Q: What does LAK ΔSCF on r2SCAN geometries give for a-InGaZnO4 obtained at a quenching rate of 3 K ps⁻¹ (defect-free, quenched sample 3) (remark: such values missed their lab check; a learned potential made the glass)?
A: The change in the mean O 1s − In 3d binding energy difference relative to crystalline In2O3 is 0.19 eV, the change in the average O 1s − Ga 2p binding energy difference relative to crystalline β-Ga2O3 is -0.20 eV and the change in the mean O 1s − Zn 2p binding energy difference relative to crystalline ZnO is -0.28 eV.

Q: What does HSE06 ΔSCF on r2SCAN geometries give for an amorphous oxide with a metal composition of In:Ga:Zn = 2:3:1 (defect-free, quenched sample 1) (remark: such values missed their lab check; a learned potential made the glass)?
A: The change in the mean O 1s − In 3d binding energy difference relative to crystalline In2O3 is 0.28 eV, the change in the average O 1s − Ga 2p binding energy difference relative to crystalline β-Ga2O3 is -0.36 eV and the change in the mean O 1s − Zn 2p binding energy difference relative to crystalline ZnO is -0.06 eV.

Q: What does LAK ΔSCF on r2SCAN geometries give for amorphous In-Ga-Zn oxide (In:Ga:Zn = 1:1:2) (defect-free, quenched sample 4) (remark: such values missed their lab check; a learned potential made the glass)?
A: The change in the mean O 1s − In 3d binding energy difference relative to crystalline In2O3 is 0.11 eV, the change in the average O 1s − Ga 2p binding energy difference relative to crystalline β-Ga2O3 is -0.08 eV and the change in the mean O 1s − Zn 2p binding energy difference relative to crystalline ZnO is -0.32 eV.

Task: estimate the r2SCAN ΔSCF result for amorphous indium zinc oxide with an atomic In:Zn ratio of 5:1 (defect-free, quenched sample 1) (remark: such values missed their lab check; a learned potential made the glass).
Answer: change in the mean O 1s − In 3d binding energy difference relative to crystalline In2O3 -0.11 eV and change in the mean O 1s − Zn 2p binding energy difference relative to crystalline ZnO -0.64 eV

Task: estimate the HSE06 ΔSCF on r2SCAN geometries result for amorphous In-Ga oxide (In:Ga = 3:1) (defect-free, quenched sample 1) (remark: such values missed their lab check; a learned potential made the glass).
Answer: change in the mean O 1s − In 3d binding energy difference relative to crystalline In2O3 -0.01 eV and change in the average O 1s − Ga 2p binding energy difference relative to crystalline β-Ga2O3 -0.43 eV

Task: estimate the r2SCAN ΔSCF result for an amorphous oxide with a metal composition of In:Ga:Zn = 2:2:1 (defect-free, quenched sample 6) (remark: such values missed their lab check; a learned potential made the glass).
Answer: change in the mean O 1s − In 3d binding energy difference relative to crystalline In2O3 0.12 eV, change in the average O 1s − Ga 2p binding energy difference relative to crystalline β-Ga2O3 -0.29 eV and change in the mean O 1s − Zn 2p binding energy difference relative to crystalline ZnO -0.34 eV

Task: estimate the LAK ΔSCF on r2SCAN geometries result for an amorphous oxide with a metal composition of In:Ga:Zn = 4:1:1 (defect-free, quenched sample 4) (remark: such values missed their lab check; a learned potential made the glass).
Answer: change in the mean O 1s − In 3d binding energy difference relative to crystalline In2O3 0.00 eV, change in the average O 1s − Ga 2p binding energy difference relative to crystalline β-Ga2O3 -0.51 eV and change in the mean O 1s − Zn 2p binding energy difference relative to crystalline ZnO -0.52 eV

Q: What does HSE06 ΔSCF on r2SCAN geometries give for amorphous In-Ga oxide (In:Ga = 1:2) (defect-free, quenched sample 2) (remark: such values missed their lab check; a learned potential made the glass)?
A: The change in the mean O 1s − In 3d binding energy difference relative to crystalline In2O3 is 0.18 eV and the change in the average O 1s − Ga 2p binding energy difference relative to crystalline β-Ga2O3 is -0.23 eV.

Task: estimate the LAK ΔSCF on r2SCAN geometries result for an amorphous oxide with a metal composition of In:Ga:Zn = 2:1:1 (defect-free, quenched sample 7) (remark: such values missed their lab check; a learned potential made the glass).
Answer: change in the mean O 1s − In 3d binding energy difference relative to crystalline In2O3 0.00 eV, change in the average O 1s − Ga 2p binding energy difference relative to crystalline β-Ga2O3 -0.36 eV and change in the mean O 1s − Zn 2p binding energy difference relative to crystalline ZnO -0.36 eV

Q: What does HSE06 ΔSCF on r2SCAN geometries give for an amorphous oxide with a metal composition of In:Ga:Zn = 4:2:3 (defect-free) (remark: such values missed their lab check; a learned potential made the glass)?
A: The change in the mean binding-energy difference O 1s less In 3d (relative to crystalline In2O3, highest of 6 quenched samples) is 0.14 eV, the 1σ of Δ⟨EB(O 1s) − EB(In 3d)⟩ over 6 quenched samples is 0.06 eV, the change in the mean binding-energy difference O 1s less Zn 2p (relative to crystalline ZnO, mean over 6 quenched samples) is -0.28 eV, the change in the mean binding-energy difference O 1s less Zn 2p (relative to crystalline ZnO, lowest of 6 quenched samples) is -0.37 eV, the change in the mean binding-energy difference O 1s less Zn 2p (relative to crystalline ZnO, highest of 6 quenched samples) is -0.17 eV and the 1σ of Δ⟨EB(O 1s) − EB(Zn 2p)⟩ over 6 quenched samples is 0.08 eV.

Task: estimate the LAK ΔSCF on r2SCAN geometries result for an amorphous oxide with a metal composition of In:Ga:Zn = 2:1:2 (defect-free, quenched sample 2) (remark: such values missed their lab check; a learned potential made the glass).
Answer: change in the mean O 1s − In 3d binding energy difference relative to crystalline In2O3 -0.01 eV, change in the average O 1s − Ga 2p binding energy difference relative to crystalline β-Ga2O3 -0.36 eV and change in the mean O 1s − Zn 2p binding energy difference relative to crystalline ZnO -0.43 eV

Q: What does HSE06 ΔSCF on r2SCAN geometries give for amorphous In-Ga-Zn oxide (In:Ga:Zn = 2:1:3) (defect-free, quenched sample 1) (remark: such values missed their lab check; a learned potential made the glass)?
A: The change in the mean O 1s − In 3d binding energy difference relative to crystalline In2O3 is 0.02 eV, the change in the average O 1s − Ga 2p binding energy difference relative to crystalline β-Ga2O3 is -0.41 eV and the change in the mean O 1s − Zn 2p binding energy difference relative to crystalline ZnO is -0.37 eV.

Task: estimate the HSE06 ΔSCF on r2SCAN geometries result for an amorphous oxide with a metal composition of In:Ga:Zn = 5:1:3 (defect-free, quenched sample 3) (remark: such values missed their lab check; a learned potential made the glass).
Answer: change in the mean O 1s − In 3d binding energy difference relative to crystalline In2O3 -0.03 eV, change in the average O 1s − Ga 2p binding energy difference relative to crystalline β-Ga2O3 -0.25 eV and change in the mean O 1s − Zn 2p binding energy difference relative to crystalline ZnO -0.35 eV

Task: estimate the r2SCAN ΔSCF result for amorphous indium zinc oxide with an atomic In:Zn ratio of 1:1 (defect-free, quenched sample 1) (remark: such values missed their lab check; a learned potential made the glass).
Answer: change in the mean O 1s − In 3d binding energy difference relative to crystalline In2O3 0.03 eV and change in the mean O 1s − Zn 2p binding energy difference relative to crystalline ZnO -0.56 eV

Task: estimate the r2SCAN ΔSCF result for an amorphous oxide with a metal composition of In:Ga:Zn = 3:1:1 (defect-free, quenched sample 3) (remark: such values missed their lab check; a learned potential made the glass).
Answer: change in the mean O 1s − In 3d binding energy difference relative to crystalline In2O3 0.03 eV, change in the average O 1s − Ga 2p binding energy difference relative to crystalline β-Ga2O3 -0.43 eV and change in the mean O 1s − Zn 2p binding energy difference relative to crystalline ZnO -0.46 eV

Q: What does HSE06 ΔSCF on r2SCAN geometries give for amorphous In-Ga-Zn oxide (In:Ga:Zn = 1:3:2) (defect-free) (remark: such values missed their lab check; a learned potential made the glass)?
A: The change in the mean binding-energy difference O 1s less In 3d (relative to crystalline In2O3, highest of 6 quenched samples) is 0.41 eV, the 1σ of Δ⟨EB(O 1s) − EB(In 3d)⟩ over 6 quenched samples is 0.13 eV, the change in the mean binding-energy difference O 1s less Zn 2p (relative to crystalline ZnO, mean over 6 quenched samples) is -0.20 eV, the change in the mean binding-energy difference O 1s less Zn 2p (relative to crystalline ZnO, lowest of 6 quenched samples) is -0.31 eV, the change in the mean binding-energy difference O 1s less Zn 2p (relative to crystalline ZnO, highest of 6 quenched samples) is -0.09 eV and the 1σ of Δ⟨EB(O 1s) − EB(Zn 2p)⟩ over 6 quenched samples is 0.08 eV.

Task: estimate the HSE06 ΔSCF on r2SCAN geometries result for amorphous In-Zn oxide (In:Zn = 1:3) (defect-free, quenched sample 3) (remark: such values missed their lab check; a learned potential made the glass).
Answer: change in the mean O 1s − In 3d binding energy difference relative to crystalline In2O3 -0.03 eV and change in the mean O 1s − Zn 2p binding energy difference relative to crystalline ZnO -0.44 eV

Task: estimate the HSE06 ΔSCF on r2SCAN geometries result for amorphous indium gallium oxide with an atomic In:Ga ratio of 1:1 (defect-free, quenched sample 1) (remark: such values missed their lab check; a learned potential made the glass).
Answer: change in the mean O 1s − In 3d binding energy difference relative to crystalline In2O3 0.00 eV and change in the average O 1s − Ga 2p binding energy difference relative to crystalline β-Ga2O3 -0.36 eV

Q: What does LAK ΔSCF on r2SCAN geometries give for amorphous In2O3 (defect-free) (remark: such values missed their lab check; a learned potential made the glass)?
A: The change in the mean binding-energy difference O 1s less In 3d (relative to crystalline In2O3, mean over 4 quenched samples) is -0.11 eV, the change in the mean binding-energy difference O 1s less In 3d (relative to crystalline In2O3, lowest of 4 quenched samples) is -0.14 eV, the change in the mean binding-energy difference O 1s less In 3d (relative to crystalline In2O3, highest of 4 quenched samples) is -0.10 eV and the 1σ of Δ⟨EB(O 1s) − EB(In 3d)⟩ over 4 quenched samples is 0.02 eV.

Q: What does HSE06 ΔSCF on r2SCAN geometries give for amorphous indium zinc oxide with an atomic In:Zn ratio of 1:2 (defect-free, quenched sample 2) (remark: such values missed their lab check; a learned potential made the glass)?
A: The change in the mean O 1s − In 3d binding energy difference relative to crystalline In2O3 is 0.01 eV and the change in the mean O 1s − Zn 2p binding energy difference relative to crystalline ZnO is -0.46 eV.

Q: What does HSE06 ΔSCF on r2SCAN geometries give for an amorphous oxide with a metal composition of In:Ga:Zn = 3:1:2 (defect-free, quenched sample 1) (remark: such values missed their lab check; a learned potential made the glass)?
A: The change in the mean O 1s − In 3d binding energy difference relative to crystalline In2O3 is -0.08 eV, the change in the average O 1s − Ga 2p binding energy difference relative to crystalline β-Ga2O3 is -0.43 eV and the change in the mean O 1s − Zn 2p binding energy difference relative to crystalline ZnO is -0.40 eV.